We ran PBEsol on trigonal Ta2WC3 (P-3m1, #164) and found that its DOS near E_F (about ±0.2 eV) is 0.368 states/eV per atom. When a sheet of TlI is calculated with r²SCAN, the electron affinity is 2.28 eV.